First-principles data

Within PBEsol, ordered MgHf0.5Zr1.5N3 (C2/m) is found to have a calculated E_gap of 0.00 eV. Within HSE06, the (110) surface plane of GaIr2W (P4/mmm) (thickness t = 6.0 Å) is found to have a calculated E_gap of 0.00 eV.